Calculated properties

gas-phase dissociative electron attachment e⁻ + GaMe2(NHMe) → GaMe(NHMe)⁻ + CH3
functional: CCSD(T)//ωB97X-D3(BJ)
remark: not checked against measurements
thermochemical threshold at 0 K: 2.06 eV

the gas-phase dissociation Sn(NMe2)3⁻ → Sn(NMe2)2 + NMe2⁻
functional: ωB97M-V//ωB97X-D3(BJ)
remark: not checked against measurements
D(0 K): 2.62 eV

non-crystalline In–Ga–Zn oxide with [In]:[Ga]:[Zn] = 4:2:3, Zn atom (bonded to 4 O; 2.77 Å from the defect) at an O vacancy holding two H (charge +2; as one H on metal and a hydroxyl; the missing O was bonded to 3 In; nearest metals In at 2.1 Å, In at 2.5 Å, Zn at 2.8 Å, In at 2.9 Å and Zn at 3.4 Å)
functional: LAK on r2SCAN geometries
remark: such values missed their lab check; a learned potential made the glass
nuclear quadrupole coupling constant C_Q of ⁶⁷Zn: 30.2 MHz

the gas-phase reaction [AlMe2(OEt)]2 → 2 AlMe2(OEt)
functional: a collision-limit estimate on ωB97M-V//PBE0-D3(BJ)
remark: not checked against measurements
log₁₀ of the upper-bound high-pressure-limit rate coefficient in s⁻¹ at 200 °C: -6.1
log₁₀ of the upper-bound high-pressure-limit rate coefficient in s⁻¹ at 300 °C: -1.4
log₁₀ of the upper-bound high-pressure-limit rate coefficient in s⁻¹ at 400 °C: 1.9

gas-phase reaction Ir(Me-amd)(CO)2 → Ir(CO)2 + Me-amd, Me-amd: N,N'-dimethylacetamidinate
functional: rev-vdW-DF2//PBE0-D3(BJ)
remark: not checked against measurements; spin-orbit coupling is treated only roughly
reaction enthalpy at 298 K: 419.8 kJ/mol

a free-standing (10-10) film of 6 cation layers cut from wurtzite (P63mc) ZnO, 2×1 cell, with 2 HF taken up on each face per 34 Å² cell
functional: r2SCAN+rVV10
remark: not checked against measurements
effective coordination number (ECoN) of cation layer 1, counted from the surface (average of the two surfaces): 3.9
effective coordination number (ECoN) of cation layer 2, counted from the surface (average of the two surfaces): 4.0
effective coordination number (ECoN) of cation layer 3, counted from the surface (average of the two surfaces): 4.0

otherwise H-terminated Si(001)-(2×1) with rebonded SB steps, reaction SiH3CH3(g) → SiH2CH3* + H* (dissociative adsorption) at two neighbouring rebonded atoms at a step's foot (bare Ge and bare Ge), 4.73 nm² cell
functional: HSE06-D3(BJ)//r2SCAN+rVV10
remark: r2SCAN+rVV10 missed its lab check on barriers
Ea from the adsorbed state: 0.25 eV
ΔE‡ measured from the infinitely separated reactants: -0.35 eV
activation energy of the reverse reaction: 1.84 eV

reaction SeH(NH2)(g) + e⁻ → Se(NH2)⁺(g) + H(g) + 2e⁻
functional: B2GP-PLYP-D3(BJ)//ωB97X-D3(BJ)
remark: not checked against measurements
thermochemical threshold at 0 K: 11.25 eV